| Crystal | Space group | Case | Method | Remark | Result |
|---|---|---|---|---|---|
| MgO | Fm-3m | S on O's site, in its lowest form at each charge | HSE | not checked against measurements | formation energy relative to the unstrained crystal at -1.5% hydrostatic volume strain, defect charge 0 266 meV; formation energy relative to the unstrained crystal at +1.5% hydrostatic volume strain, defect charge 0 -259 meV; formation energy shift for q = 0 under -2% in-plane biaxial strain on (001), energetically preferred orientation 523 meV; formation energy shift for q = 0 under +2% in-plane biaxial strain on (001), energetically preferred orientation -433 meV; ΔE_form (-1% strain, uniaxial stress ∥ [110], q = 0, most stable orientation) 116 meV; ΔE_form (+1% strain, uniaxial stress ∥ [110], q = 0, most stable orientation) -112 meV |
| nitrogen vacancy near the interface of silicon (111) with Si₃N₄ | - | in a-Si₃N₄ 3.6 Å from interface 2, at a site bound to 3 Si, Fermi energy at the Si valence-band edge, against the isolated N₂ molecule | r²SCAN | one site in one model; not converged with the cell's size; not checked against measurements | ΔH_f (q = -1) 3.46 eV |
| the aqueous cleavage of the Si-N bond of Si(NH2)2F-NHSiH3 (a cluster model of silicon nitride) by water (helped by F⁻) | - | 3 further explicit waters, etchant at 1 mol/L, associative path | PBE0-D3(BJ)/SMD//B3LYP-D4 | this method missed its lab check; probably overstates the barrier, as another protonated group would leave first; ωB97M-V's Si-N barriers are far below those from measured etch rates | free energy of activation ΔG_act (25 °C, max. rise from reactants or any prior minimum) 63.6 kJ mol⁻¹; log10 k (Eyring, per bond, k in s⁻¹, 25 °C, 1 M etchant) 1.7 |
| amorphous In-Zn oxide (In:Zn = 1:5) | - | Zn atom (neighbours O at 1.98, 1.99 and 2.00 Å; H at 1.71 Å; nearest metal Zn at 3.00 Å; 1.71 Å from the defect) at an O vacancy holding one H (charge -1; as H on metal; the missing O was bonded to 4 Zn; nearest metals Zn at 1.8 Å, Zn at 1.9 Å, Zn at 2.4 Å, Zn at 2.6 Å and Zn at 3.2 Å) | r²SCAN | such values missed their lab check; a learned potential made the glass; it may ionize in a larger cell; metals trap two of the electrons, and in HSE06 such forms are almost never as stable as charge +1 | ⁶⁷Zn C_Q -12.5 MHz; asymmetry parameter η of the electric field gradient tensor 0.51 |
| half-monolayer (2×1) phase of O in triply coordinated sites on Mo(110) | - | surface Mo atom (bonded to O, H and 10 Mo; 1.2 Å below the adsorbate-free surface's top heavy atom; one of 2 alike) beside reacted SiH3(NMe2) (split into C2H8NSi (on Mo and O) and H (on Mo)), adsorbed at an areal density of 0.89/nm² | PBEsol ΔSCF on r²SCAN+rVV10 geometries | its lab check passed, but had no case like this; other products may be lower | E_B(Mo 3d5/2) (E_F = 0, calibrated to one experimental line) 227.98 eV; binding energy offset of the molybdenum 3d5/2 photoemission peak from the substrate's own peak 0.08 eV |
| α-quartz O₂Si | - | Cuᵢ–N_O complex, charge +2, spin 1, about C1 symmetry, nucleus: N with 2 Si at 1.76 to 1.77 Å and 1 Cu at 1.85 Å, part of the defect and with the most spin | DD-PBE0 on HSE06 geometries | - | isotropic hyperfine parameter A_iso of ¹⁴N 24.7 MHz; ¹⁴N anisotropic hyperfine constant b (A∥ = a + 2b) 19.5 MHz; e²Qq/h (¹⁴N) 5.06 MHz; Voronoi spin population of the atom 0.942 electrons |
| Si-I | - | C_Si–Bi_Si complex, charge -1, Cs but nearly C3v symmetry, local vibrational mode: the 2nd highest of 2 | r²SCAN | - | harmonic vibrational frequency shift on substituting ¹³C for the defect's ¹²C -23.1 cm^-1; isotopic shift Δν in the harmonic approximation (³⁰Si relative to ²⁸Si at a site 1.90 Å from the C of the defect) -2.7 cm^-1 |
| gaseous Ti(OH)3⁺ | - | singlet, cation of: trihydroxotitanium | ωB97X-D3(BJ) | - | center-to-ligand Ti-O separation 1.730 Å; O–Ti–O valence angle 117 ° |
| amorphous indium gallium zinc oxide with an atomic ratio of In:Ga:Zn = 4:2:3 | - | Zn atom (bonded to 4 O; 3.08 Å from the defect) at an O vacancy holding two H (charge 0; as two H on metals; the missing O was bonded to 3 In; nearest metals In at 2.0 Å, In at 2.2 Å, In at 2.3 Å, Ga at 3.0 Å and Zn at 3.1 Å) | LAK on r²SCAN geometries | such values missed their lab check; a learned potential made the glass | ⁶⁷Zn C_Q 24.7 MHz |
| Ta-doped β-Ga₂O₃ (C2/m, 2.5% of Ga sites substituted, 9.5×10²⁰ cm⁻³) | - | neutral dopant in a periodic supercell, site coordinated by 6 O, undoped r2SCAN lattice parameters, without SOC | LAK on r²SCAN geometries | not checked against measurements | penetration of the Fermi level into the rigid conduction band of the undoped host filled with as many electrons 1.024 eV; density of states at the Fermi energy for a rigid-band model of the pristine host with equal electron density 1.7e+21 per eV per cm³ |
| cubic Br₄Ti | - | - | RPBE//rev-vdW-DF2 | not checked against measurements | enthalpy of formation at 298 K from solid Ti and Br₂ gas at 1 bar (harmonic approximation) -1.230 eV/atom |
| GaN:B (4.17 cat%), layered hexagonal structure with the layers fixed flat | - | film constrained in plane to the (0001) net of the wurtzite phase, equibiaxial strain -3%, alloy modeled by one Ga₄₆B₂N₄₈ SQS | GGA-PBEsol | not checked against measurements | a-axis length 3.061 Å; unit-cell parameter c 5.956 Å |